Computed values

Task: estimate the r2SCAN result for SnO2 (space group P42/mnm) with 1.56% of the O atoms replaced by H (8.6×10²⁰ cm⁻³) (periodic charge-neutral doping, pristine r2SCAN lattice constants, SOC not included) (remark: the same calculation in HSE06 missed its lab check; the Fermi level is uncertain).
Answer: Fermi level above the valence band edge 2.909 eV and rise of the absorption edge 1.286 eV